magnesium arsenate (P4332, no. 212) by HSE => cell volume per atom 10.8 Å³ per atom
CaHf(BO3)2 (R-3, no. 148) by r²SCAN => cell volume per atom 11.2 Å³ per atom
In(HF)(HF2)F2 (P-1, no. 2) by optB86b-vdW => cell volume per atom 12.4 Å³ per atom
LiMgZrTaN4 (C2, no. 5) by r²SCAN => cell volume per atom 10.9 Å³ per atom